We ran SCAN on W2MoSi6 in I4/mmm, No. 139 and found that its density of electronic states g(E) within roughly 0.2 eV on either side of the Fermi level is 0.068 states/eV per atom.
We ran LDA on L1₁-ordered PtCu (ε_biax = +1% in the (0001) plane) and found that its density of electronic states g(E) within roughly 0.2 eV on either side of the Fermi level is 0.409 states/eV per atom, its average electron speed at the Fermi level is 7.503 10⁵ m/s and its half-trace of the in-plane stress tensor (compression negative) is 4.508 GPa.
When rock-salt InN is calculated with optB88-vdW (remark: doubtful), the density of electronic states g(E) within roughly 0.2 eV on either side of the Fermi level is 0.030 states/eV per atom.
When TaNbSe3 in P2_1/m, No. 11 (+3% uniaxial strain parallel to [010]) is calculated with PBE, the density of electronic states g(E) within roughly 0.2 eV on either side of the Fermi level is 0.437 states/eV per atom, the elastic strain energy is 5.654 meV per atom and the longitudinal stress in uniaxial tension (+) or compression (−) is 3.431 GPa.